Formula & Symmetry & System & measured & Theory & Result \\
\hline
titanium nitride TiN & - & - & shear modulus = 210 GPa (polycrystal, 298 K), Young's modulus = 345 GPa, C11 = 625 GPa (cubic), C12 = 165 GPa (cubic) & DFT (PBE) & density of states within about 0.2 eV of the Fermi level 0.426 states/eV per atom; mean Fermi velocity 7.008 10⁵ m/s; shear modulus (Hill average) 185.2 GPa; Young's modulus (Hill average) 454.6 GPa; elastic constant C11 578.5 GPa; elastic constant C12 127.8 GPa \\
manganese gallium nitride Mn$_3$GaN & No. 221 & - & ordered moment = 2.34 μB (cubic, for Mn, 4.2 K) & DFT (PBE) & density of states within about 0.2 eV of the Fermi level 0.723 states/eV per atom; spin polarisation near the Fermi level -31.45 %; largest spin moment on one atom 0.944 μB \\
Sn$_2$Si$_2$Ge$_3$C & No. 8 & - & - & DFT (PBEsol) & density of states within about 0.2 eV of the Fermi level 0.190 states/eV per atom \\
fluorite-type CoSi2 & Fm-3m & at 12 GPa & - & DFT-LDA & density of states within about 0.2 eV of the Fermi level 0.326 states/eV per atom; mean Fermi velocity 7.771 10⁵ m/s \\
CN$_{2}$Ta$_{2}$W & Pm & - & - & DFT (PBE) & density of states within about 0.2 eV of the Fermi level 0.139 states/eV per atom \\
AlB2-type TiB$_2$ & No. 191 & - & - & PW91 & density of states within about 0.2 eV of the Fermi level 0.131 states/eV per atom \\
ScBP$_2$ & No. 164 & [0001] axis strained uniaxially by -0.75% & - & PBE+D3(BJ) & density of states within about 0.2 eV of the Fermi level 0.460 states/eV per atom; energy relative to the unstrained cell 0.624 meV/atom; uniaxial stress, positive in tension -2.062 GPa \\
AgGaSeTe & No. 156 & ε = -2.4% along [0001], all other strain components zero & - & DFT (PBE) & density of states within about 0.2 eV of the Fermi level 0.348 states/eV per atom; mean Fermi velocity 6.454 10⁵ m/s \\